Computed values

compound; system; functional; length of the shortest aluminum–nickel bond [Å]; longest Al–Ni bond [Å]; smallest bonded Al–Al distance [Å]; longest Al–Al bond length [Å]; Al–O(ads) bond length [Å]
bare NiAl (110) substrate; "surface Al atom (bonded to 6 Ni and 4 Al, and to O of the adsorbate; level with the adsorbate-free surface's top heavy atom; one of 2 alike) beside intact adsorbed acetone, coverage 1.08 per nm²"; r2SCAN+rVV10; 2.44; 2.76; 2.79; 2.96; 1.92